## cubic BAs (F-43m), Bi(As) defect, site fraction 1/27
PET-MAD-S 1.6 (machine-learned potential) results
substitution energy: 2.51 eV

## rhombohedral BaTiO3 (R3m), Lu substituting for Ba, 1 in 9
HSE results
substitution energy: 0.27 eV

## Ni3CuAl4 intermetallic (Pmmm), Ga(Al) defect (next to 8 Ni), site fraction 1/16
LDA results
remark: doubtful: it includes the strain energy of another functional's geometry
substitution energy: 0.59 eV

## Nb2C (niobium carbide) (P-3m1), Ru(Nb) defect, site fraction 1/18
r²SCAN results
substitution energy: 1.31 eV

## Ru2Al3 intermetallic (I4/mmm), Ag(Al) defect (next to 6 Al and 8 Ru), site fraction 1/15
GGA-PBEsol results
substitution energy: 2.78 eV

## Pb4SSe3 (Imm2), Ga(Pb) defect (site 2 of 3), site fraction 1/16
TM results
remark: doubtful: it includes the strain energy of another functional's geometry
substitution energy: 0.97 eV

## CdHg3Zn4Te8 (cadmium mercury zinc telluride) (Pmm2), In(Hg) defect (site 2 of 2), site fraction 1/6
HSE results
remark: doubtful: it includes the strain energy of another functional's geometry
substitution energy: 0.55 eV

## ThSi2-type YSi2 (I41/amd), Pb substituting for Y, 1 in 10
r²SCAN results
remark: doubtful: it includes the strain energy of another functional's geometry
substitution energy: 3.88 eV

## LiSrBO3 (P21/c), Ge(B) defect, site fraction 1/4
r²SCAN results
substitution energy: 4.69 eV

## MoP (molybdenum phosphide) (P3m1), Re(Mo) defect, site fraction 1/18
GGA-PBEsol results
substitution energy: 0.84 eV

## Ba10Bi4O3 (barium bismuth oxide) (I4/mmm), Si(Bi) defect (9-fold site), site fraction 1/8
SevenNet-0 (machine-learned potential) results
substitution energy: 1.70 eV

## stannite Cu2CdGeTe4, In(Cd) defect, site fraction 1/5
HSE results
remark: doubtful: it includes the strain energy of another functional's geometry
substitution energy: 0.58 eV

## WCo5 (P-62m), Ta substituting for W, 1 in 6
MACE-MPA-0 (machine-learned potential) results
substitution energy: -0.45 eV

## InGa7Sb8 (Cm), As substituting for Sb (site 8 of 8), 1 in 24
r2SCAN+SOC results
remark: doubtful: it includes the strain energy of another functional's geometry
substitution energy: -0.25 eV

## TiMoSe3Te (P3m1), S(Se) defect (site 2 of 3), site fraction 1/12
MACE-MPA-0 (machine-learned potential) results
remark: doubtful: it includes the strain energy of another functional's geometry
substitution energy: -0.11 eV

## Y8As4P3S (R-3m), C substituting for P, 1 in 6
MACE-MPA-0 (machine-learned potential) results
substitution energy: 3.41 eV